First-principles data

O transfer to the surface (MoOCl$_{4}$* → MoCl$_{4}$* + O*) on the Si-terminated Mo$_{3}$Si(110) slab with a preadsorbed I layer of 5.2 atoms nm⁻², cell cross-section 1.35 nm^2 | optB88-vdW//rev-vdW-DF2 (remark: the same calculation in rev-vdW-DF2 missed its lab check on clean surfaces' barriers; the layer rearranges into a higher form than its reference, and a lower one may exist) | E$_{TS}$ − E$_{IS}$, with the adsorbed reactant as initial state 1.44 eV | E$_{TS}$ relative to the gas-phase reactant -1.02 eV
clean (001) face of HfO$_{2}$ in the monoclinic phase, C atom (bonded to 2 H, C and Zn, and to Hf of the surface) of intact adsorbed ZnEt2, 0.95 nm⁻² coverage | r2SCAN ΔSCF on r2SCAN+rVV10 geometries (remark: not checked against measurements; the surface is metastable, as it has a lower form) | core-level binding-energy shift of C 1s with respect to C bonded to 2 H, C and Zn in ZnEt2 vapor -0.11 eV | C 1s core-level binding energy shift, initial-state term, relative to C bonded to 2 H, C and Zn in diethylzinc vapor 1.30 eV | final-state (screening) part of the C 1s shift (relative to C bonded to 2 H, C and Zn in gaseous ZnEt2) -1.41 eV